DFT results

With r2SCAN+rVV10, we obtain for cubic K2TeCl6 a dNN(Te–Cl) of 2.54 Å and a dNN(K–Cl) of 3.55 Å.
With r2SCAN meta-GGA, we obtain for NiYC2(011) (Amm2) (terminated by a half layer of Y over C) a vacuum work function of 2.08 eV.
With HSE06 hybrid DFT, we obtain for a pair made of a F dopant on an O site and an O vacancy defect in quartz-type GeO2 (remark: shallow levels aren't counted) a q_min (most negative stable charge) of -1 e.
With r2SCAN meta-GGA, we obtain for UPt3Rb2S6(011) (Fmmm) (terminated by 2 S over RbS, from the bulk band edges) an E_vac − E_CBM of 4.33 eV.
Calculations on AlCd2AgTe4(110) (I-42m) (terminated by AgAlTe2 over Te, from the bulk band edges) with r2SCAN+rVV10 yield an E_vac − E_CBM of 4.04 eV.
Calculations on a F vacancy defect in AgSrSF (P4/nmm) with HSE06 hybrid DFT (remark: The perfect crystal gains by a distortion that a defect or a carrier set off in another calculation, so it is probably unstable at 0 K, and these numbers are for the undistorted form) yield a donor level (+/0) above Ev of 2.30 eV and a donor ionization energy (+/0) of 0.01 eV.
With r2SCAN with HSE06 band edges, we obtain for a Ge vacancy defect in Na2Ge3P3 (C2/m) (site 4i at 0.33 0 0.24) (remark: further charges may be stable) a donor level (+/0) above Ev of 0.06 eV, a donor ionization energy (+/0) of 1.67 eV, a transition level (0/2−) above Ev of 1.72 eV and a transition level (0/2−) below Ec of 0.01 eV.
Calculations on a N dopant on an O site in V2Te2O9 (P2_1/c) (site 4e at 0.19 0.64 0.95) with r2SCAN with HSE06 band edges yield a triple donor level (3+/2+) above Ev of 1.09 eV and a triple donor level (3+/2+) below Ec of 2.15 eV.
With r2SCAN meta-GGA, we obtain for TiZr3Ba4O12(110) (I4mm) (terminated by a half layer of O over Ba2Zr2O2, from the bulk band edges) an E_vac − E_CBM of 3.17 eV.
Calculations on a pair made of a Mg dopant on a Hf site and an Y dopant on a Hf site in ordered Hf0.5Zr0.5O2 (Pc) (an ordered alloy) with r2SCAN meta-GGA (remark: Mg_Hf–Y_Hf can rearrange into a lower defect; the host may rearrange around Mg_Hf(+1); a lower state of Mg_Hf(+1) may be missing) yield an Eb (positive = bound) for (Mg_Hf–Y_Hf)^0 from Mg_Hf^+ + Y_Hf^- of 1.01 eV.
With r2SCAN with HSE06 band edges, we obtain for a Cl dopant on a Se site in FeSbSe (P2_1/c) a donor level (+/0) above Ev of 0.59 eV and a donor ionization energy (+/0) of 0.58 eV.
Calculations on D019 SnFe3(10-10) (terminated by Sn over Fe) with r2SCAN meta-GGA yield a local magnetic moment of the topmost Fe atoms of 2.88 μ_B.
With r2SCAN meta-GGA, we obtain for Li2Rb2GeO4(010) (P-1) (terminated by Li over Rb, O and O) a Δz of surface Li (positive away from the slab center) of -2.34 Å.
Calculations on Gd3CI3(001) (P2_1/m) (terminated by 2 I over Gd) with r2SCAN+rVV10 yield an isotropic part of the surface stress tensor (positive for tension) of 0.1 N/m.
Calculations on IrSr3LiO6(010) (C2/c) (terminated by 2 Sr over 2 O, from the bulk band edges) with HSE06 hybrid DFT yield an IP of 3.26 eV.
Calculations on a random solid solution of Mg0.375Zn0.625TiO3 (R-3) with r2SCAN meta-GGA yield a heat of formation of -2.88 eV atom⁻¹.
With r2SCAN+rVV10 with HSE06 band edges, we obtain for Tl on Pb's site in alpha-PbO (P4/nmm) (in the growth that favours it most) (remark: further charges may be stable) a formation energy at the VBM for charge state 0 of 0.58 eV and a formation energy at the VBM for charge state -1 of 1.06 eV.
Calculations on Cu2Mg2Ca3As4(0001) (P-3m1) (terminated by Mg over As, from the bulk band edges) with HSE06 hybrid DFT yield an E_vac − E_CBM of 1.79 eV.
Calculations on a F dopant on an O site in ZnAgAsO4 (I-4) with HSE06 hybrid DFT yield a transition level (+/−) above Ev of 2.22 eV and a transition level (+/−) below Ec of 0.59 eV.
With r2SCAN meta-GGA, we obtain for a small hole polaron in ordered Cd0.8Zn0.2S (R3m) (remark: no self-trapped carrier was found) a self-trapping energy of 0.00 eV.
With r2SCAN meta-GGA, we obtain for ZnBaF4 (Cmc2_1) a dNN(Zn–F) of 1.96 Å and a dNN(Ba–F) of 2.64 Å.
With r2SCAN+rVV10 with HSE06 band edges, we obtain for a F dopant on a Te site in Zn2MgTe3 (Cc) (site 4a at 0.37 0.41 0.11) a zero-phonon line energy E_ZPL for capture of an electron by the defect with charge 0 of 1.55 eV, a reorganization energy for electron capture by the q = 0 defect of 1.54 eV, an avg. phonon energy (e⁻ capture at q = 0) of 11 meV, a lower bound on the Huang–Rhys factor S for electron capture in charge state 0 of 140.6 and a classical CC-diagram barrier to nonradiative electron trapping by a defect of charge 0 of 0.00 eV.
Calculations on H migration by the interstitial mechanism in MoS2 (bulk 2H, charge -1) with RPA+ on HSE06's orbitals (remark: The program warned of gap_may_close; this method missed its lab check) yield an activation energy for migration in the (0 0 1) plane of 0.38 eV.
Calculations on Er on C's site in 3C-SiC (F-43m) with DD-RSH-CAM (remark: further charges may be stable; 4f levels left out) yield a triple donor level (3+/2+) above Ev of 1.21 eV, a triple donor level (3+/2+) below Ec of 1.24 eV, a double donor level (2+/+) above Ev of 1.78 eV, a double donor level (2+/+) below Ec of 0.67 eV, a donor level (+/0) above Ev of 1.98 eV and a donor ionization energy (+/0) of 0.48 eV. Experiment gives SiC (4H, P63mc) a defect level above the valence band of 0.75 eV (for Er, donor, DLTS). Experiment gives SiC (6H, P63mc) a defect level above the valence band of 0.78 eV (for Er, donor, DLTS).